r²SCAN+rVV10 with HSE06 band edges run on strontium magnesium arsenide Sr2MgAs2 (Cmc21, #36), C_As center, 4a (0, 0.17, 0.73), allowed μi giving the lowest defect ΔHf finished: E_f(q = +1, EF = E_VBM) = 2.27 eV, E_f(q = 0, EF = E_VBM) = 2.11 eV, E_f(q = -1, EF = E_VBM) = 2.87 eV